r²SCAN+rVV10, against HSE06's band edges run on tetragonal CsPb2Br5, Se-on-Br substitution finished: donor ionisation energy (EC − ED) = 2.83 eV, height of the impurity acceptor level above the valence-band edge = 1.05 eV, distance of the deepest charge transition level from the closer band edge = 1.05 eV
PET-MAD (on structures that it relaxed, not DFT) run on Nd3Cu4Ge4(0 1 1) (Immm, No. 71) finished: MLIP activation barrier Ea for H2 dissociation from the gas phase at MLIP-optimized geometries = 0.00 eV, dissociation barrier of adsorbed H2 (MLIP, on MLIP-relaxed structures) = 0.09 eV
VASP (HSE06 single points, Freysoldt) run on fourfold vacancy in HfO2 at Δμ(O) = −4 eV finished: E_rel (first electron) = 1.39 eV, photoionization energy of the first trapped electron = 3.81 eV, Eb = 0.000 eV
DFT-r2SCAN run on BaTaSbO5 (Pnma, No. 62) finished: atomic volume = 15.7 Å^3/atom